Calculated properties

Calculations on a regular Si-N bond near the interface of nitrided SiO2 on Si(001) (1.5 Å into the amorphous SiO2 from interface 1, total charge 0, reaction: Si-N + HF → Si-F + H-N) with r²SCAN+rVV10 + transition-state theory with a kT/h prefactor (remark: one path at one site in one model; may include a change elsewhere in the stack; not checked against measurements) yield a log10 of the ZPE-corrected forward rate constant in s⁻¹ at 125 °C of 4.7, a log10 of the ZPE-corrected forward rate constant in s⁻¹ at 400 °C of 8.3, a log10 of the reverse-reaction rate per second with zero-point vibrational energy correction, 125 °C of -3.4 and a log10 of the reverse-reaction rate per second with zero-point vibrational energy correction, 400 °C of 3.5. With HISS + transition-state theory with a kT/h prefactor, we obtain for a regular Si-O bond near the interface of amorphous SiO2 on amorphous InGaZnO4 (model 2) (2.1 Å into the amorphous SiO2 from interface 1, total charge 0, reaction: Si-O + HF → Si-F + H-O) (remark: one path at one site in one model; may include a change elsewhere in the stack; not checked against measurements) a log10 of the ZPE-corrected forward rate constant in s⁻¹ at 125 °C of -11.6, a log10 of the ZPE-corrected forward rate constant in s⁻¹ at 400 °C of -1.4, a log10 of the reverse-reaction rate per second with zero-point vibrational energy correction, 125 °C of 3.2 and a log10 of the reverse-reaction rate per second with zero-point vibrational energy correction, 400 °C of 7.4. With HISS + transition-state theory with a kT/h prefactor, we obtain for a carbon dangling bond back-bonded to three silicon atoms near the interface of SiO2 on the polar basal faces of 4H-SiC (model #3) (0.8 Å into the 4H-SiC from interface 2, the C face, (000-1), of 4H-SiC against SiO2, total charge 0, reaction: C• + H2 → C-H + H) (remark: one path at one site in one model; the same calculation in HSE06 missed its lab check) a log10 of the ZPE-corrected forward rate constant in s⁻¹ at 125 °C of 5.7, a log10 of the ZPE-corrected forward rate constant in s⁻¹ at 400 °C of 8.9, a log10 of the reverse-reaction rate per second with zero-point vibrational energy correction, 125 °C of 5.4 and a log10 of the reverse-reaction rate per second with zero-point vibrational energy correction, 400 °C of 8.7. With HISS + transition-state theory with a kT/h prefactor, we obtain for an N vacancy near the interface of Si3N4 on the polar faces of Al0.25Ga0.75N (1.4 Å into the amorphous Si3N4 from interface 2, the N face, (000-1), of Al0.25Ga0.75N against Si3N4, total charge +2, reaction: H in the N vacancy → the vacancy + H on a nearby anion) (remark: one path at one site in one model; not checked against measurements) a log10 of the ZPE-corrected forward rate constant in s⁻¹ at 125 °C of -4.0, a log10 of the ZPE-corrected forward rate constant in s⁻¹ at 400 °C of 3.2, a log10 of the reverse-reaction rate per second with zero-point vibrational energy correction, 125 °C of -21.7 and a log10 of the reverse-reaction rate per second with zero-point vibrational energy correction, 400 °C of -7.3. Calculations on a Si dangling bond (backed by two Si and one O) near the interface of HfO2/SiO2 on Si(001) (0.5 Å into the Si from interface 4, the lower (001) face of Si against SiO2, total charge 0, reaction: Si-H + H2S → Si-SH + H2) with HISS + transition-state theory with a kT/h prefactor (remark: one path at one site in one model; not checked against measurements) yield a log10 of the ZPE-corrected forward rate constant in s⁻¹ at 125 °C of -8.3 and a log10 of the ZPE-corrected forward rate constant in s⁻¹ at 400 °C of 0.6. Calculations on a Si dangling bond (backed by two Si and one O) near the interface of SiO2 on Si0.75Ge0.25(001) strained to Si (0.7 Å into the Si0.75Ge0.25 from interface 2, total charge 0, reaction: Si• + H2 → Si-H + H) with HISS + transition-state theory with a kT/h prefactor (remark: one path at one site in one model; the released atom ends up bonded, not free; the same calculation in HSE06 missed its lab check) yield a log10 of the ZPE-corrected forward rate constant in s⁻¹ at 125 °C of 6.7, a log10 of the ZPE-corrected forward rate constant in s⁻¹ at 400 °C of 9.5, a log10 of the reverse-reaction rate per second with zero-point vibrational energy correction, 125 °C of 7.0 and a log10 of the reverse-reaction rate per second with zero-point vibrational energy correction, 400 °C of 9.6. With HSE06 + transition-state theory with a kT/h prefactor, we obtain for missing N atom near the interface of an Al2O3 film on Al0.25Ga0.75N(0001) (4.0 Å into the Al0.25Ga0.75N from interface 1, the Ga face, (0001), of Al0.25Ga0.75N against Al2O3, total charge +2, reaction: H in the N vacancy → the vacancy + H on a nearby anion) (remark: one path at one site in one model; not checked against measurements) a log10 of the ZPE-corrected forward rate constant in s⁻¹ at 125 °C of -16.4 and a log10 of the ZPE-corrected forward rate constant in s⁻¹ at 400 °C of -4.2. With r²SCAN+rVV10 + transition-state theory with a kT/h prefactor, we obtain for a Ge dangling bond (backed by three O) near the interface of GeO2 on Ge(001) (3.7 Å into the amorphous GeO2 from interface 2, total charge 0, reaction: Ge-H + H2O → Ge-OH + H2) (remark: one path at one site in one model; not checked against measurements) a log10 of the ZPE-corrected forward rate constant in s⁻¹ at 125 °C of -12.5 and a log10 of the ZPE-corrected forward rate constant in s⁻¹ at 400 °C of -1.9. Calculations on oxygen vacancy (V_O) close to the interface between amorphous ZrO2 and amorphous Al2O3 (0.1 Å into the amorphous Al2O3 from interface 1, total charge +1, reaction: H in the O vacancy → the vacancy + H on a nearby anion) with r²SCAN + transition-state theory with a kT/h prefactor (remark: one path at one site in one model; not checked against measurements) yield a log10 of the ZPE-corrected forward rate constant in s⁻¹ at 125 °C of -14.8 and a log10 of the ZPE-corrected forward rate constant in s⁻¹ at 400 °C of -3.3. Calculations on a Si dangling bond (backed by two N and one O) near the interface of Si4O5N2 on Si(001) (1.9 Å into the amorphous Si4O5N2 from interface 1, total charge 0, reaction: Si-H + H2O → Si-OH + H2) with HISS + transition-state theory with a kT/h prefactor (remark: one path at one site in one model; not checked against measurements) yield a log10 of the ZPE-corrected forward rate constant in s⁻¹ at 125 °C of -11.1, a log10 of the ZPE-corrected forward rate constant in s⁻¹ at 400 °C of -1.0, a log10 of the reverse-reaction rate per second with zero-point vibrational energy correction, 125 °C of -21.4 and a log10 of the reverse-reaction rate per second with zero-point vibrational energy correction, 400 °C of -7.2. Calculations on V_O near the interface of HfO2/SiO2 on Si0.75Ge0.25(001) pseudomorphically strained to Si (0.3 Å into the Si0.75Ge0.25 from interface 1, the upper (001) face of Si0.75Ge0.25 against SiO2, total charge 0, reaction: among the atoms of Si-Si + HCl, a step that breaks Si-Si and O-H and forms Si-H and Si-H) with RPBE + transition-state theory with a kT/h prefactor (remark: one path at one site in one model; a more direct path may be much lower; not checked against measurements) yield a log10 of the ZPE-corrected forward rate constant in s⁻¹ at 125 °C of -7.3 and a log10 of the ZPE-corrected forward rate constant in s⁻¹ at 400 °C of 1.2. With HISS + transition-state theory with a kT/h prefactor, we obtain for oxygen vacancy (V_O) close to the interface between amorphous HfO2 and amorphous InGa3Zn2O8 (5.5 Å into the amorphous HfO2 from interface 2, total charge +1, reaction: H in the O vacancy → the vacancy + H on a nearby anion) (remark: one path at one site in one model; not checked against measurements) a log10 of the ZPE-corrected forward rate constant in s⁻¹ at 125 °C of -16.5, a log10 of the ZPE-corrected forward rate constant in s⁻¹ at 400 °C of -4.2, a log10 of the reverse-reaction rate per second with zero-point vibrational energy correction, 125 °C of 10.0 and a log10 of the reverse-reaction rate per second with zero-point vibrational energy correction, 400 °C of 11.4. With HISS + transition-state theory with a kT/h prefactor, we obtain for oxygen vacancy (V_O) close to the interface between amorphous HfO2 and amorphous InGaZn4O7 (1.8 Å into the amorphous InGaZn4O7 from interface 1, total charge +1, reaction: H in the O vacancy → the vacancy + H on a nearby anion) (remark: one path at one site in one model; more than one step, with one saddle converged; not checked against measurements) a log10 of the ZPE-corrected forward rate constant in s⁻¹ at 125 °C of -5.6 and a log10 of the ZPE-corrected forward rate constant in s⁻¹ at 400 °C of 2.2. Calculations on an O vacancy near the interface of Al2SiO5 on GaN(0001) (0.8 Å into the amorphous Al2SiO5 from interface 1, the Ga face, (0001), of GaN against Al2SiO5, total charge +1, reaction: H in the O vacancy → the vacancy + H on a nearby anion) with HISS + transition-state theory with a kT/h prefactor (remark: one path at one site in one model; not checked against measurements) yield a log10 of the ZPE-corrected forward rate constant in s⁻¹ at 125 °C of -23.6 and a log10 of the ZPE-corrected forward rate constant in s⁻¹ at 400 °C of -8.5. With HSE06 + transition-state theory with a kT/h prefactor, we obtain for oxygen vacancy (V_O) close to the interface between amorphous HfO2 and amorphous In3GaZn2O8 (1.4 Å into the amorphous HfO2 from interface 2, total charge +2, reaction: H in the O vacancy + H on a nearby anion → the vacancy + H2) (remark: one path at one site in one model; the H2 is bound to the site; an end point may not be fully relaxed; may include a change elsewhere in the stack; the path dips below its start; not checked against measurements) a log10 of the ZPE-corrected forward rate constant in s⁻¹ at 125 °C of -3.5 and a log10 of the ZPE-corrected forward rate constant in s⁻¹ at 400 °C of 3.4. Calculations on a regular Al-O bond near the interface of Al2O3 on cation-terminated In0.5Ga0.5As(001) (1.3 Å into the amorphous Al2O3 from interface 1, the upper cation-terminated (001) face of In0.5Ga0.5As against Al2O3, total charge 0, reaction: among the atoms of Al-O + H2, a step that breaks Ga-O, O-Al, O-Al and H-H and forms Ga-H, In-O and O-H) with HISS + transition-state theory with a kT/h prefactor (remark: one path at one site in one model; a more direct path may be much lower; the start differs between HSE06 and r2SCAN; not checked against measurements) yield a log10 of the ZPE-corrected forward rate constant in s⁻¹ at 125 °C of -16.5 and a log10 of the ZPE-corrected forward rate constant in s⁻¹ at 400 °C of -4.3. With HISS + transition-state theory with a kT/h prefactor, we obtain for non-defect Hf-O bond near the interface of a-SiO2 covered by a-HfO2 (2.1 Å into the amorphous HfO2 from interface 1, total charge 0, reaction: among the atoms of Hf-O + NH3, a step that breaks Hf-O, Hf-O, Hf-O, Hf-O, Hf-O, Hf-O, Hf-O and N-H and forms Hf-O, Hf-N, Hf-O and O-H) (remark: one path at one site in one model; a more direct path may be much lower; an end point may not be fully relaxed; more than one step, with one saddle converged; not checked against measurements) a log10 of the ZPE-corrected forward rate constant in s⁻¹ at 125 °C of -20.0 and a log10 of the ZPE-corrected forward rate constant in s⁻¹ at 400 °C of -6.3. With RPBE + transition-state theory with a kT/h prefactor, we obtain for non-defect In-O bond near the interface of a-InGaZnO4 covered by a-Al2O3 (3.3 Å into the amorphous InGaZnO4 from interface 2, total charge 0, reaction: In-O + H2 → In-H + H-O) (remark: one path at one site in one model; may include a change elsewhere in the stack; not checked against measurements) a log10 of the ZPE-corrected forward rate constant in s⁻¹ at 125 °C of -0.3 and a log10 of the ZPE-corrected forward rate constant in s⁻¹ at 400 °C of 5.3. Calculations on a Ge dangling bond, two Ge and one Si backbonds, near the SiO2/Si0.25Ge0.75(001) interface with relaxed Si0.25Ge0.75 (0.5 Å into the Si0.25Ge0.75 from interface 2, total charge 0, reaction: Ge• + H2 → Ge-H + H) with RPBE + transition-state theory with a kT/h prefactor (remark: one path at one site in one model; the released atom ends up bonded, not free; more than one step, with one saddle converged; the same calculation in HSE06 missed its lab check) yield a log10 of the ZPE-corrected forward rate constant in s⁻¹ at 125 °C of -7.4 and a log10 of the ZPE-corrected forward rate constant in s⁻¹ at 400 °C of 1.1.